First-principles data

formula & space group & system & method & result \\
\hline
Li₂AlF₆ & P-3m1 & - & SevenNet-l3i5 (machine-learned potential) & lowest optical phonon at the zone centre (negative if imaginary) 62.79 cm⁻¹ \\
AuCu₅ & P-62m & - & HSE06 & lowest optical phonon at the zone centre (negative if imaginary) 82.49 cm⁻¹ \\
SiC & Imm2 & at 5 GPa & MEAM (force field) & lowest optical phonon at the zone centre (negative if imaginary) 346.1 cm⁻¹ \\
KRbIn₂As₂O & Cm & +0.75% shear strain between [010] and [100] & PET-MAD-S 1.6 (machine-learned potential) & lowest optical phonon at the zone centre (negative if imaginary) 68.26 cm⁻¹ \\
PdSe2Br6 & P-1 & at 4 GPa & PET-MAD-S 1.6+D3(BJ) (machine-learned potential) & lowest optical phonon at the zone centre (negative if imaginary) 51.43 cm⁻¹ \\
Y₃GaC & Pm-3m & - & PET-OMat-S (machine-learned potential) & lowest optical phonon at the zone centre (negative if imaginary) 83.30 cm⁻¹ \\
SrSF6 & C2 & - & PBEsol & lowest optical phonon at the zone centre (negative if imaginary) 52.34 cm⁻¹; mean electronic relative permittivity 2.365; long-wavelength refractive index (mean over directions) 1.538 \\
ScAgCuMg & F-43m & - & SevenNet-l3i5 (machine-learned potential) & lowest optical phonon at the zone centre (negative if imaginary) 86.79 cm⁻¹ \\
Be₄Se₃O & P-43m & -2% uniaxial strain along [110] & LDA & lowest optical phonon at the zone centre (negative if imaginary) 144.3 cm⁻¹; mean electronic relative permittivity 6.203; long-wavelength refractive index (mean over directions) 2.491 \\
CaRh₄P₃ & P4/mmm & - & PET-MAD-S 1.6 (machine-learned potential) & lowest optical phonon at the zone centre (negative if imaginary) 91.31 cm⁻¹ \\
AuAgCl₆ & R-3 & - & CHGNet 0.3.0 (machine-learned potential) & lowest optical phonon at the zone centre (negative if imaginary) -86.98 cm⁻¹ \\
BaHgS₂ & R-3m & - & PBEsol & lowest optical phonon at the zone centre (negative if imaginary) 58.54 cm⁻¹; mean lattice thermal conductivity at 300 K 2.071 W/(m K); lattice thermal conductivity across the c axis at 300 K 1.740 W/(m K); lattice thermal conductivity along the c axis at 300 K 2.734 W/(m K); mean lattice thermal conductivity at 300 K with a single isotope of each element 2.078 W/(m K) \\
Ag₃Sb & Pmmn & - & PBEsol & lowest optical phonon at the zone centre (negative if imaginary) 52.28 cm⁻¹ \\
Ba₂Pt₂Zn & R-3m & on the lattice of Ba2Rh2Zn & PBEsol & lowest optical phonon at the zone centre (negative if imaginary) 45.32 cm⁻¹ \\
YScIn₂N₄ & P4/mmm & +3.6% biaxial strain in the (001) plane, other dimensions held & PET-OMAD-S (machine-learned potential) & lowest optical phonon at the zone centre (negative if imaginary) -180.7 cm⁻¹ \\
Au₂ZnSnTe₄ & I-42m & - & r2SCAN & lowest optical phonon at the zone centre (negative if imaginary) 16.72 cm⁻¹ \\
TiVNi₂Si₄ & P4/mmm & - & r2SCAN & lowest optical phonon at the zone centre (negative if imaginary) 16.21 cm⁻¹ \\
K2SCl6 & C2/m & - & r2SCAN & lowest optical phonon at the zone centre (negative if imaginary) 13.22 cm⁻¹ \\
Y₆Zn₄AlGa & C2/m & - & PET-OMAD-S (machine-learned potential) & lowest optical phonon at the zone centre (negative if imaginary) 64.93 cm⁻¹ \\
Cu₂ZnTiS₄ & I-42m & - & HSE06 & lowest optical phonon at the zone centre (negative if imaginary) 73.05 cm⁻¹ \\
Ti₂GaS & R3m & - & PBEsol & lowest optical phonon at the zone centre (negative if imaginary) 116.8 cm⁻¹ \\
ScSb2Se2S2Br & C2/m & -2% uniaxial strain along [010] & r2SCAN+D3(BJ) & lowest optical phonon at the zone centre (negative if imaginary) 40.21 cm⁻¹ \\
AuSnAs & R3m & - & r2SCAN & lowest optical phonon at the zone centre (negative if imaginary) 57.67 cm⁻¹ \\
LiICl2 & P63/mmc & - & PBEsol+D4 & lowest optical phonon at the zone centre (negative if imaginary) -34.04 cm⁻¹ \\
CsGaSe2 & C2/c & at 1.5 GPa & PBEsol & lowest optical phonon at the zone centre (negative if imaginary) 32.69 cm⁻¹; mean electronic relative permittivity 5.056; long-wavelength refractive index (mean over directions) 2.249 \\
orthorhombic perovskite BiInO₃ & Pna2₁ & +1% biaxial strain in the (010) plane & PBEsol & lowest optical phonon at the zone centre (negative if imaginary) 62.21 cm⁻¹ \\
RbNa₄CuO₂Se & P4/mmm & - & r2SCAN+D3(BJ) & lowest optical phonon at the zone centre (negative if imaginary) 61.79 cm⁻¹; mean electronic relative permittivity 3.397; long-wavelength refractive index (mean over directions) 1.843 \\
MgCu2In2S5 & Cm & +4.5% biaxial strain in the (010) plane & r2SCAN & lowest optical phonon at the zone centre (negative if imaginary) 50.79 cm⁻¹ \\
Pb₂Sn₂HgSe₅ & Cm & - & PBEsol & lowest optical phonon at the zone centre (negative if imaginary) 22.14 cm⁻¹ \\
Sr₂SnI₆ & C2/m & +3% biaxial strain in the (001) plane & LDA & lowest optical phonon at the zone centre (negative if imaginary) 11.01 cm⁻¹ \\
Na2TlInF6 & R3 & - & PBEsol & lowest optical phonon at the zone centre (negative if imaginary) 51.55 cm⁻¹; mean electronic relative permittivity 2.483; long-wavelength refractive index (mean over directions) 1.576; birefringence (extraordinary less ordinary index) -0.007 \\
In₂AsSb & R3m & - & r2SCAN & lowest optical phonon at the zone centre (negative if imaginary) 30.10 cm⁻¹ \\